DFT-PBEsol run on single W adatom on the Al_0.75Ta_0.25 top layer of Al(111) (remark: not checked against measurements; the adatom is metastable, as it's lower once it enters or rearranges the surface; the added element's arrangement is assumed) finished: hopping diffusion barrier in the easiest direction = 0.936 eV, barrier for exchange with a surface atom = 1.133 eV